Within r2SCAN ΔSCF, the N-Nb pair (N_O–Nb_Sn) in rutile tin(IV) oxide (charge 0, atom: Nb with 1 N at 1.86 Å and 5 O at 2.02 to 2.19 Å, part of the defect) (remark: such values missed their lab check, which had only other elements) is found to have a Nb 3d XPS chemical shift vs. Nb on the Sn site (q = +1) of -1.31 eV, an initial-state Nb 3d binding-energy shift with respect to the Nb_Sn defect with charge +1 of -1.30 eV and a final-state relaxation contribution to the Nb 3d BE shift (reference: Nb on the Sn sublattice at charge +1) of -0.01 eV.